1. rhombohedral TaW4 (R-3m): r2SCAN net magnetization 0.0 μ_B/atom
2. rhombohedral Cu3ScS3 (R-3): r2SCAN net magnetization 0.0 μ_B/atom
3. KCu2NbS4 (Ama2): r2SCAN net magnetization 0.0 μ_B/atom
4. orthorhombic Tb2Al (Pnma): r2SCAN (remark: 4f moments left out) net magnetization 0.0 μ_B/atom
5. monoclinic Ca2HoMoO6 (P2_1/c): r2SCAN (remark: 4f moments left out; the magnetic order is undecided) net magnetization 0.1 μ_B/atom
6. CsSO3F (P21/c): r2SCAN+rVV10 net magnetization 0.0 μ_B/atom
7. hexagonal SrIr6B4 (P6/mmm): r2SCAN net magnetization 0.0 μ_B/atom
8. rhombohedral Ni3PtGa4 (R3): r2SCAN net magnetization 0.0 μ_B/atom
9. tetragonal Sc3Rh4Al (P4/mmm): r2SCAN net magnetization 0.0 μ_B/atom
10. orthorhombic ScAsS (Pnma): r2SCAN+rVV10 net magnetization 0.0 μ_B/atom
11. Na4Sn2Bi5 (P2/m): r2SCAN+rVV10 net magnetization 0.0 μ_B/atom
12. coesite (silica): r2SCAN+rVV10 net magnetization 0.0 μ_B/atom